Simulation summary

When tetragonal Cu2NiPd3 (P4/mmm) is calculated with r2SCAN (remark: the magnetic order is undecided), the maximum local moment m_max is 1.11 μ_B, the saturation magnetisation μ_0M_s is 0.22 T, the Fermi-level spin polarization magnitude is 64 % and the energy advantage of parallel spin alignment over the best alternative arrangement is 3 meV per magnetic atom.
We ran r2SCAN on Sr2CoSe4 (P4/nmm) and found that its maximum local moment m_max is 2.22 μ_B, its saturation magnetisation μ_0M_s is 0.00 T, its Fermi-level spin polarization magnitude is 0.00 % and its energy advantage of parallel spin alignment over the best alternative arrangement is -237 meV per magnetic atom.
We ran r2SCAN on rhombohedral MoNi2Si2 (R-3m) (remark: the magnetic order is undecided) and found that its maximum local moment m_max is 0.22 μ_B, its saturation magnetisation μ_0M_s is 0.05 T, its Fermi-level spin polarization magnitude is 26 % and its energy advantage of parallel spin alignment over the best alternative arrangement is 2 meV per magnetic atom.
When monoclinic Cr7Si15Zr8 (C2) is calculated with r2SCAN, the maximum local moment m_max is 1.94 μ_B, the saturation magnetisation μ_0M_s is 0.00 T and the Fermi-level spin polarization magnitude is 0.00 %.
When ZrCoPd2 (Pc) is calculated with r2SCAN (remark: the magnetic order is undecided), the maximum local moment m_max is 1.73 μ_B, the saturation magnetisation μ_0M_s is 0.18 T, the Fermi-level spin polarization magnitude is 19 % and the energy advantage of parallel spin alignment over the best alternative arrangement is 0.0 meV per magnetic atom.
We ran r2SCAN on Ni2Pd6B (Pmmm) (remark: the magnetic order is undecided) and found that its maximum local moment m_max is 1.08 μ_B, its saturation magnetisation μ_0M_s is 0.00 T, its Fermi-level spin polarization magnitude is 0.00 % and its energy advantage of parallel spin alignment over the best alternative arrangement is -2 meV per magnetic atom.
We ran r2SCAN on tetragonal Ba4FeMnNbO12Sb (P4_2mc) and found that its maximum local moment m_max is 3.85 μ_B, its saturation magnetisation μ_0M_s is 0.00 T and its energy advantage of parallel spin alignment over the best alternative arrangement is -54 meV per magnetic atom.
We ran r²SCAN+rVV10 on triclinic FeIn2Se6Si (P1) and found that its maximum local moment m_max is 3.40 μ_B, its saturation magnetisation μ_0M_s is 0.00 T and its energy advantage of parallel spin alignment over the best alternative arrangement is -25 meV per magnetic atom.
We ran r2SCAN on monoclinic Mo2N4V (Pm) and found that its maximum local moment m_max is 0.74 μ_B, its saturation magnetisation μ_0M_s is 0.00 T, its Fermi-level spin polarization magnitude is 0.00 % and its energy advantage of parallel spin alignment over the best alternative arrangement is -48.1 meV per magnetic atom.
When monoclinic IrO5Sc2 (Cc) is calculated with r2SCAN (remark: the magnetic order is undecided), the maximum local moment m_max is 0.21 μ_B, the saturation magnetisation μ_0M_s is 0.05 T, the Fermi-level spin polarization magnitude is 32 % and the energy advantage of parallel spin alignment over the best alternative arrangement is -1 meV per magnetic atom.
When Mg5CrAs4 (P21/m) is calculated with r²SCAN+rVV10 (remark: the magnetic order is undecided), the maximum local moment m_max is 3.22 μ_B, the saturation magnetisation μ_0M_s is 0.00 T and the Fermi-level spin polarization magnitude is 0.00 %.
We ran r²SCAN+U on monoclinic FeMoO4 (C2/m) and found that its maximum local moment m_max is 3.84 μ_B, its saturation magnetisation μ_0M_s is 0.00 T and its energy advantage of parallel spin alignment over the best alternative arrangement is -94 meV per magnetic atom.